Calculated properties

| Compound | Case | Theory | Remark | Heaped or upright minus flat-lying energy difference [eV] |
|---|---|---|---|---|
| a 6-atom Zn cluster on bare β-Si3N4(0001) | unreacted with the surface | HSE06+D3(BJ)//r2SCAN+rVV10 | the same calculation in r2SCAN+rVV10 missed its lab check; the surface is metastable, as it has a lower form; the flat form isn't level | 0.96 |